{"formula": "Sn3AlZr5", "sg": "P63/mcm", "case": "geometry optimized at the r²SCAN level", "xc": "HSE06", "specific Sharvin conductance, (0001) plane [×10¹⁵ S/m²]": 0.473, "specific Sharvin conductance, (10-10) plane [×10¹⁵ S/m²]": 0.233, "specific Sharvin conductance, (11-20) plane [×10¹⁵ S/m²]": 0.235, "specific Sharvin conductance, (10-11) plane [×10¹⁵ S/m²]": 0.412}
{"formula": "cobalt ditelluride (CoTe2)", "sg": "P-3m1", "case": "geometry optimized at the r²SCAN level", "xc": "LAK", "remark": "without dispersion, so weakly bound layers or chains may lie too far apart", "specific Sharvin conductance, (0001) plane [×10¹⁵ S/m²]": 0.321, "specific Sharvin conductance, (10-10) plane [×10¹⁵ S/m²]": 0.531, "specific Sharvin conductance, (11-20) plane [×10¹⁵ S/m²]": 0.534, "specific Sharvin conductance, (10-11) plane [×10¹⁵ S/m²]": 0.477}